DFT results

ZnAl$_{2}$S$_{4}$ (space group Fd$\bar{3}$m, no. 227), Fe-on-Zn substitution by r2SCAN with HSE06 band edges -> (+/0) thermodynamic transition level above the valence band edge 1.32 eV, (+/0) thermodynamic transition level below the conduction band edge 2.11 eV, (0/-) thermodynamic transition level above the valence band edge 2.77 eV, (0/-) thermodynamic transition level below the conduction band edge 0.66 eV
Sr$_{9}$Cu$_{2}$Zn$_{4}$O$_{14}$ (space group C2/m, no. 12), Al-on-Zn substitution, Wyck. 4i, x/a = 0.39, y/b = 0, z/c = 0.8 by r2SCAN with HSE06 band edges -> (+/-) thermodynamic transition level above the valence band edge 3.32 eV, (+/-) thermodynamic transition level below the conduction band edge 0.31 eV
Na$_{2}$LuMoO$_{4}$(PO$_{4}$) (space group Ibca, no. 73), Lu vacancy by r2SCAN with HSE06 band edges (remark: further charges may be stable) -> (2+/+) thermodynamic transition level above the valence band edge 1.04 eV, (2+/+) thermodynamic transition level below the conduction band edge 4.68 eV, (2-/3-) thermodynamic transition level above the valence band edge 3.03 eV, (2-/3-) thermodynamic transition level below the conduction band edge 2.68 eV
Cs$_{2}$CdSn$_{3}$Se$_{8}$ (space group P2$_{1}$2$_{1}$2$_{1}$, no. 19), Al-on-Sn substitution, site 4a: 0.23 0.43 0.98 by r2SCAN+rVV10 with HSE06 band edges (remark: further charges may be stable) -> (0/-) thermodynamic transition level above the valence band edge 0.75 eV, (0/-) thermodynamic transition level below the conduction band edge 1.27 eV
P$_{4}$ON$_{6}$ (space group Pnnm, no. 58), C-on-O substitution by DD-RSH-CAM -> (+/0) thermodynamic transition level above the valence band edge 1.14 eV, (+/0) thermodynamic transition level below the conduction band edge 6.59 eV, (0/-) thermodynamic transition level above the valence band edge 3.99 eV, (0/-) thermodynamic transition level below the conduction band edge 3.74 eV, (-/2-) thermodynamic transition level above the valence band edge 5.43 eV, (-/2-) thermodynamic transition level below the conduction band edge 2.31 eV
Mg$_{6}$ZrO$_{8}$ (space group Fm$\bar{3}$m, no. 225), Zr-on-Mg antisite by HSE06 (remark: The perfect crystal gains by a distortion that a defect or a carrier set off in another calculation, so it is probably unstable at 0 K, and these numbers are for the undistorted form) -> (2+/+) thermodynamic transition level above the valence band edge 4.54 eV, (2+/+) thermodynamic transition level below the conduction band edge 1.67 eV, (+/0) thermodynamic transition level above the valence band edge 4.90 eV, (+/0) thermodynamic transition level below the conduction band edge 1.31 eV, (0/-) thermodynamic transition level above the valence band edge 5.49 eV, (0/-) thermodynamic transition level below the conduction band edge 0.73 eV
baddeleyite-type HfO$_{2}$, Ti-on-Hf substitution adjacent to a Si-on-Hf substitution by HSE06 -> (+/0) thermodynamic transition level above the valence band edge 0.81 eV, (+/0) thermodynamic transition level below the conduction band edge 4.87 eV, (0/-) thermodynamic transition level above the valence band edge 3.67 eV, (0/-) thermodynamic transition level below the conduction band edge 2.01 eV, (-/2-) thermodynamic transition level above the valence band edge 4.89 eV, (-/2-) thermodynamic transition level below the conduction band edge 0.80 eV
AgIn$_{2}$SbTe$_{2}$ (space group Cmc2$_{1}$, no. 36), In vacancy by r2SCAN+rVV10 with HSE06 band edges (remark: further charges may be stable) -> (0/-) thermodynamic transition level above the valence band edge 0.07 eV, (0/-) thermodynamic transition level below the conduction band edge 0.40 eV, (-/2-) thermodynamic transition level above the valence band edge 0.26 eV, (-/2-) thermodynamic transition level below the conduction band edge 0.21 eV
cubic BAs (space group F-43m), C on As's site next to a vacancy of As by HSE06 (remark: C_As–v_As(0) can rearrange into a lower defect; C_As–v_As(-1) can rearrange into a lower defect) -> (0/-) thermodynamic transition level above the valence band edge 1.17 eV, (0/-) thermodynamic transition level below the conduction band edge 0.65 eV
ordered Sr$_{0.5}$Ca$_{0.5}$CO$_{3}$ (space group Pmc2$_{1}$, no. 26), Cl-on-O substitution, 2b site (0.5, 0.15, 0.88) by r2SCAN with HSE06 band edges (remark: further charges may be stable) -> (+/0) thermodynamic transition level above the valence band edge 3.70 eV, (+/0) thermodynamic transition level below the conduction band edge 3.08 eV, (0/-) thermodynamic transition level above the valence band edge 3.77 eV, (0/-) thermodynamic transition level below the conduction band edge 3.01 eV
SrZrF$_{6}$ (space group Cmme, no. 67), F self-interstitial by HSE06 -> (+/0) thermodynamic transition level above the valence band edge 0.32 eV, (+/0) thermodynamic transition level below the conduction band edge 8.40 eV, (0/-) thermodynamic transition level above the valence band edge 2.88 eV, (0/-) thermodynamic transition level below the conduction band edge 5.84 eV
BiCuW$_{2}$O$_{8}$ (space group P$\bar{1}$, no. 2), Eu-on-Bi substitution by r2SCAN with HSE06 band edges (remark: further charges may be stable; Its formation energy is below zero at every Fermi level, so either the crystal takes up this defect in bulk, or a competing phase that would limit it isn't listed) -> (0/-) thermodynamic transition level above the valence band edge 1.20 eV, (0/-) thermodynamic transition level below the conduction band edge 1.15 eV
InGaZnO$_{4}$ (space group P2/m, no. 10), In vacancy adjacent to a Ga-on-Zn antisite, ordered alloy phase by r2SCAN (remark: Ga_Zn–v_In can rearrange into a lower defect) -> (-/2-) thermodynamic transition level above the valence band edge 0.45 eV
Zr3O3N2 (space group Cmcm), interstitial H by HSE06 (remark: further charges may be stable) -> (+/-) thermodynamic transition level above the valence band edge 2.92 eV, (+/-) thermodynamic transition level below the conduction band edge 1.16 eV
NaHf2(AsO4)3 (space group R-3c), As on Hf's site by r2SCAN with HSE06 band edges (remark: further charges may be stable) -> (+/-) thermodynamic transition level above the valence band edge 2.83 eV, (+/-) thermodynamic transition level below the conduction band edge 3.36 eV
SrMgGe (space group Pnma), Ge vacancy by r2SCAN with HSE06 band edges -> (2+/+) thermodynamic transition level above the valence band edge 0.10 eV, (2+/+) thermodynamic transition level below the conduction band edge 0.29 eV, (+/0) thermodynamic transition level above the valence band edge 0.34 eV, (+/0) thermodynamic transition level below the conduction band edge 0.06 eV
orthorhombic perovskite LaGaO$_{3}$, La vacancy by HSE06 -> (+/3-) thermodynamic transition level above the valence band edge 1.26 eV, (+/3-) thermodynamic transition level below the conduction band edge 4.15 eV
ScPSe$_{3}$S (space group P$\bar{1}$, no. 2), N-on-S substitution by r2SCAN+rVV10 with HSE06 band edges (remark: further charges may be stable) -> (+/-) thermodynamic transition level above the valence band edge 0.44 eV, (+/-) thermodynamic transition level below the conduction band edge 1.56 eV
C$_{8}$H$_{14}$ClGaN$_{6}$S$_{2}$ (space group P$\bar{1}$, no. 2), N vacancy, Wyck. 2i, x/a = 0.2, y/b = 0.93, z/c = 0.91 by HSE06 -> (+/0) thermodynamic transition level above the valence band edge 0.61 eV, (+/0) thermodynamic transition level below the conduction band edge 1.66 eV
Sr2ZnWO6 (space group P21/c), W on Zn's site by HSE06 (remark: The perfect crystal gains by a distortion that a defect or a carrier set off in another calculation, so it is probably unstable at 0 K, and these numbers are for the undistorted form) -> (4+/3+) thermodynamic transition level above the valence band edge 3.35 eV, (4+/3+) thermodynamic transition level below the conduction band edge 1.23 eV, (3+/2+) thermodynamic transition level above the valence band edge 3.48 eV, (3+/2+) thermodynamic transition level below the conduction band edge 1.10 eV, (2+/+) thermodynamic transition level above the valence band edge 3.50 eV, (2+/+) thermodynamic transition level below the conduction band edge 1.08 eV
ordered CuIn$_{0.5}$Al$_{0.5}$S$_{2}$ (space group I$\bar{4}$, no. 82), Mg-on-In substitution by r2SCAN with HSE06 band edges -> (0/-) thermodynamic transition level above the valence band edge 0.14 eV, (0/-) thermodynamic transition level below the conduction band edge 1.92 eV
CdInPS (space group R3m, no. 160), N-on-S substitution by r2SCAN+rVV10 with HSE06 band edges -> (0/-) thermodynamic transition level above the valence band edge 0.06 eV, (0/-) thermodynamic transition level below the conduction band edge 1.52 eV
Ba$_{2}$(BO$_{3}$)Br (space group P$\bar{3}$m1, no. 164), K-on-Ba substitution, crystallographic site 2d, x/a = 1/3, y/b = 2/3, z/c = 0.7 by r2SCAN with HSE06 band edges (remark: further charges may be stable) -> (0/-) thermodynamic transition level above the valence band edge 1.06 eV, (0/-) thermodynamic transition level below the conduction band edge 3.83 eV
Sr6Y2Ga4O15 (space group C2), Mn on Ga's site, site 4c at 0.01 0.51 0.23 by r2SCAN with HSE06 band edges (remark: further charges may be stable) -> (2+/+) thermodynamic transition level above the valence band edge 2.30 eV, (2+/+) thermodynamic transition level below the conduction band edge 2.93 eV, (+/0) thermodynamic transition level above the valence band edge 2.60 eV, (+/0) thermodynamic transition level below the conduction band edge 2.64 eV, (0/-) thermodynamic transition level above the valence band edge 3.41 eV, (0/-) thermodynamic transition level below the conduction band edge 1.82 eV
TaRuAs (space group F$\bar{4}$3m, no. 216), Ta vacancy by HSE06 -> (2-/3-) thermodynamic transition level above the valence band edge 1.10 eV, (2-/3-) thermodynamic transition level below the conduction band edge 0.23 eV
Sr$_{6}$Al$_{7}$O$_{16}$F (space group I$\bar{4}$2d, no. 122), N-on-O substitution, atomic position 16e: 0.04, 0.2, 0.73 by DD-RSH-CAM -> (+/0) thermodynamic transition level above the valence band edge 3.10 eV, (+/0) thermodynamic transition level below the conduction band edge 4.61 eV, (0/-) thermodynamic transition level above the valence band edge 4.79 eV, (0/-) thermodynamic transition level below the conduction band edge 2.91 eV
Al$_{2}$Se$_{3}$ (space group Cc, no. 9), Ti-on-Al substitution, site 4a: 0.03 0.25 0.5 by r2SCAN+rVV10 with HSE06 band edges -> (+/0) thermodynamic transition level above the valence band edge 1.08 eV, (+/0) thermodynamic transition level below the conduction band edge 1.89 eV, (0/-) thermodynamic transition level above the valence band edge 2.17 eV, (0/-) thermodynamic transition level below the conduction band edge 0.80 eV
BaSiN2 (space group Cmce), P on Si's site by r2SCAN with HSE06 band edges -> (+/-) thermodynamic transition level above the valence band edge 3.29 eV, (+/-) thermodynamic transition level below the conduction band edge 0.83 eV
2H-CuAlO$_{2}$ (space group P6$_{3}$/mmc, no. 194), Cu-on-Al antisite by r2SCAN with HSE06 band edges (remark: further charges may be stable) -> (-/2-) thermodynamic transition level above the valence band edge 2.95 eV, (-/2-) thermodynamic transition level below the conduction band edge 0.54 eV
SiS2-type BeI$_{2}$, Te-on-I substitution by HSE06 -> (+/0) thermodynamic transition level above the valence band edge 0.86 eV, (+/0) thermodynamic transition level below the conduction band edge 3.91 eV, (0/-) thermodynamic transition level above the valence band edge 2.15 eV, (0/-) thermodynamic transition level below the conduction band edge 2.63 eV
delafossite YCuO2 (space group R-3m), Y vacancy by r2SCAN with HSE06 band edges (remark: further charges may be stable) -> (2-/3-) thermodynamic transition level above the valence band edge 1.49 eV, (2-/3-) thermodynamic transition level below the conduction band edge 2.43 eV
SrMgSbF (space group P4/nmm, no. 129), Sb-on-F antisite by r2SCAN with HSE06 band edges -> (2+/+) thermodynamic transition level above the valence band edge 0.63 eV, (2+/+) thermodynamic transition level below the conduction band edge 1.06 eV, (+/0) thermodynamic transition level above the valence band edge 0.71 eV, (+/0) thermodynamic transition level below the conduction band edge 0.98 eV, (0/-) thermodynamic transition level above the valence band edge 1.48 eV, (0/-) thermodynamic transition level below the conduction band edge 0.20 eV